Task: estimate the r2SCAN result for Ti4Ir3Cu in Fmmm.
Answer: Fermi-level density of states 0.70 per eV per atom

Q: What does r2SCAN give for HfCuAl5 in P4/mmm?
A: The Fermi-level density of states is 0.45 per eV per atom.